DFT results

PET-OMat-S (machine-learned potential) gives V2WFe4Ga (Pmmm, orthorhombic) (remark: doubtful: the cell and its end members may not have kept one structure) a mixing energy relative to V3Fe4Ga and W3Fe4Ga in the Pmmm structure of 10.36 meV/atom.